Calculated properties

Task: estimate the DFT-PBEsol result for Zr2Zn3Ga (Pmm2).
Answer: energy of formation -0.43 eV per atom

Q: What does r2SCAN+SOC give for Zn3PtSn8 (Pm-3m, cubic)?
A: The energy of formation is 0.04 eV per atom.

Q: What does r2SCAN+rVV10 give for AlGeTe3 (P-31m)?
A: The energy of formation is -0.30 eV per atom.

Task: estimate the PET-MAD-S 1.6+D3(BJ) (machine-learned potential) result for CdHg2Te3 (Cmc21, orthorhombic).
Answer: energy of formation -0.30 eV per atom